With HSE06, we obtain for Sn on As's site in anorpiment (As2S3) (space group P-1) (site 2i at 0.06 0.14 0.33) a (+1/0) thermodynamic transition level above the valence band edge of 0.26 eV, a (+1/0) thermodynamic transition level below the conduction band edge of 2.37 eV, a (0/-1) thermodynamic transition level above the valence band edge of 0.85 eV and a (0/-1) thermodynamic transition level below the conduction band edge of 1.78 eV.
Calculations on the tantalum vacancy (V_Ta) in Bi4O11Ta2 (space group P-1) (Wyck. 2i, x/a = 0.41, y/b = 0.2, z/c = 0.69) with r2SCAN with HSE06 band edges yield a (+3/+2) thermodynamic transition level above the valence band edge of 0.78 eV, a (+3/+2) thermodynamic transition level below the conduction band edge of 3.28 eV, a (-1/-5) thermodynamic transition level above the valence band edge of 1.31 eV and a (-1/-5) thermodynamic transition level below the conduction band edge of 2.75 eV.